DFT results

r²SCANh run on Th3AsN3 (P42/mnm) finished: formation energy from the elements = -1.87 eV per atom
r²SCAN run on Cu4 Dy4 K2 S9(1 0 -1) slab (C2/m) finished: γ_surf = 0.65 J m-2
r²SCAN run on Ag2 S1(1 1 0) slab (Pn-3m) finished: γ_surf = 0.20 J m-2
r²SCAN run on Mg5 O36 Pt1 V12 (P-1), no spin finished: formation energy from the elements = -2.55 eV per atom
r²SCAN run on Ge2 Mo3 Si4(1 3 1) slab (Fmmm) finished: γ_surf = 2.05 J m-2
r²SCAN run on Al4 Fe3 Mn1 (I4/mmm) finished: compression modulus = 117 GPa
r²SCAN run on ordered AlSe0.5S0.5 (R3m), V_Al^0 center finished: net magnetic moment of the vacancy supercell relative to the pristine supercell = 1 μB
r²SCAN run on Al3 Pd1(1 1 1) slab (Cmcm) finished: γ_surf = 1.07 J m-2
r²SCAN run on Al18 Ir19 Si24 (I4/mmm) finished: formation energy from the elements = -0.66 eV per atom
HSE run on orthorhombic PbBi2Nb2O9 finished: computed lowest direct bandgap = 3.86 eV
r²SCAN+rVV10 run on In1 Mg2 Na1 Te4 (Pmn21) finished: formation energy from the elements = -0.86 eV per atom
r²SCAN run on As1 Zr3(1 3 0) slab (P42/n) finished: γ_surf = 1.82 J m-2
r²SCAN run on Ni1 Pt1 (P-3m1) finished: density ρ = 15.75 g/cm³, energy relative to competing phases = 143 meV/atom, atomization energy per atom = 5.16 eV per atom, total DOS at the Fermi energy = 0.67 per eV per atom
r²SCAN run on Ba3 O5 Ti1 (P4/ncc) finished: computed band gap = 3.35 eV
r²SCAN run on Ga1 H3 Rb1 (P21/c) finished: cell volume per atom = 18.7 A^3/atom
r²SCAN+rVV10 run on ZnInGeAs3 (Cm) finished: modulus of rigidity (G) = 36 GPa, Young's modulus of elasticity = 92 GPa
r²SCAN run on CmBO3 (R-3c) finished: cell volume per atom = 13.1 A^3/atom
r²SCAN run on C15 Li1 Nb12 S6 Ti6 (P-31m) finished: weighted surface energy of the Wulff shape = 0.60 J m-2, percentage area of the main crystallographic form in the equilibrium habit = 75 %, flatness of the crystal's equilibrium form = 5.98, particle elongation (Gibbs–Wulff construction) = 1, Wulff shape sphericity Ψ = 0.55, formation energy at a particle size of 5 nm = -0.820 eV per atom
HSE run on Ge1 O2 (Pbcn) finished: computed lowest direct bandgap = 4.13 eV; vs observed: Ge1 O2 (rutile, P42/mnm): band gap = 4.68 eV
r²SCAN run on Ca5 Ge10 Y4 (Cmmm) finished: compression modulus = 63 GPa
r²SCAN run on Cu1 Nb1 O3(2 0 -1) slab (C2/m) finished: IP = 5.22 eV
band alignment in G0W0 (on r²SCAN's bands) run on As2Te2Se (R-3m), (0001) surface finished: E_vac − E_VBM at the G0W0 level = 5.24 eV, electron affinity χ of the lowest-energy surface from G_0W_0 = 4.56 eV
r²SCAN run on Ru1 Sn1 Ti2 (F-43m) finished: density ρ = 7.96 g/cm³, energy relative to competing phases = 148 meV/atom, atomization energy per atom = 5.19 eV per atom, total DOS at the Fermi energy = 0.48 per eV per atom
DD-r²SCANH with spin-orbit coupling run on Al1 Cu1 N4 Si2 (I-4) finished: computed band gap = 4.05 eV